DFT results

crystal, symmetry, case, method, result
KYS2, R-3m, at 300 K, r2SCAN+rVV10, lattice thermal conductivity (a) 6.9 W/(m K); lattice thermal conductivity (b) 6.9 W/(m K); lattice thermal conductivity (c) 3.5 W/(m K)
CrSb₃(PO₄)₆, R3, at a temperature of 300 K, r2SCAN+U, lattice thermal conductivity (a) 1.9 W/(m K); lattice thermal conductivity (b) 1.9 W/(m K); lattice thermal conductivity (c) 2.0 W/(m K)
LaOBr, P4/nmm, at 300 K, DFT (r2SCAN), lattice thermal conductivity (a) 6.7 W/(m K); lattice thermal conductivity (b) 6.7 W/(m K); lattice thermal conductivity (c) 1.8 W/(m K)
SrMnOSe, P21/m, at 300 K, DFT (r2SCAN), lattice thermal conductivity 3.6 W/(m K); isotopically pure lattice thermal conductivity 3.6 W/(m K); lattice thermal conductivity in 100 nm grains 2.6 W/(m K); lattice thermal diffusivity 2.2 mm²/s; isochoric heat capacity 1.67 MJ/(m³ K); heat capacity weighted anharmonic linewidth percent of frequency 2.1